DFT results

Q: What does DFT-LDA give for Ag$_3$Cu$_3$Sn$_2$ [Pmm2] (biaxially strained by +1.5% in the (001) plane)?
A: The N(E) within ~0.2 eV of E$_F$ is 0.253 states/eV per atom.

Task: estimate the SCAN result for Ta2VN3 [P-6].
Answer: calculated bandgap energy 0.00 eV

Task: estimate the GGA-PBE result for rock-salt TiN [Fm-3m].
Answer: second-order elastic constant C$_{44}$ 162.8 GPa
Experimentally, it has a C44 of 170 GPa (cubic).

Q: What does GGA-PBEsol give for In$_2$GeSiO$_7$ [Cm] (biaxially strained by -2% in the (001) plane)?
A: The cell length a is 6.449 Å, the b is 8.572 Å, the unit cell dimension c is 4.921 Å, the ρ$_{calc}$ is 5.497 g/cm3, the average distance from each atom to its closest neighbor is 1.759 Å and the smallest first-neighbour distance of silicon is 1.604 Å.

Q: What does GGA-PBE give for a freestanding sheet of PTeSbSe$_2$ (remark: doubtful)?
A: The electron affinity is 4.62 eV.

Task: estimate the GGA-PBEsol result for ordered AgScTe$_{0.5}$Se$_{1.5}$ [Fmm2] (at the lattice parameters of Ag$_2$In$_2$TeSe$_3$).
Answer: θ$_D$ from the mean sound velocity 137.3 K

Q: What does SevenNet-l3i5 (machine-learned potential) give for PbCdSeTe [Amm2] (remark: without LO-TO splitting)?
A: The highest optical phonon frequency at Γ is 137 cm⁻¹.

Task: estimate the GGA-PBE result for NiPSe3 [C2/m].
Answer: maximum local spin moment 1.029 μ_B

Q: What does PBE+U give for CaFe$_3$Mn$_4$O$_{12}$ [R-3]?
A: The formation energy is -1.91 eV atom⁻¹.

Q: What does HSE06@PBE give for a freestanding sheet of GeBi$_2$STe$_3$?
A: The calculated bandgap energy is 0.68 eV.

Task: estimate the PET-OMat-S (machine-learned potential) result for a sheet of BiSbTe3.
Answer: lowest ω$_{opt}$(Γ) (< 0 if imaginary) 38.50 cm⁻¹

Task: estimate the GGA-PBEsol result for paraelectric LiTaO$_3$ (at a pressure of 12 GPa).
Answer: hole conductivity effective mass (directional harmonic mean) 0.687 m_e

Q: What does GGA-PBE give for ordered Ga$_{0.6}$Al$_{0.4}$P [R3m] (at the lattice parameters of Ga$_3$Al$_2$As$_5$) (remark: without LO-TO splitting)?
A: The highest optical phonon frequency at Γ is 397 cm⁻¹.

Task: estimate the GGA-PBE result for SrPbTi$_2$O$_6$ [P4/mmm] (at a pressure of 6 GPa).
Answer: V/N 12.0 Å^3/atom

Q: What does GGA-PBE give for HfVSi$_8$C$_{10}$ [Cm]?
A: The formation energy is -0.11 eV atom⁻¹.

Q: What does GGA-PBEsol give for SrCaScTcO6 [No. 216]?
A: The ρ$_{calc}$ is 4.930 g/cm3, the average distance from each atom to its closest neighbor is 2.105 Å, the cell length a is 7.904 Å and the average of the 6 shortest interatomic distances from the Tc site is 1.918 Å.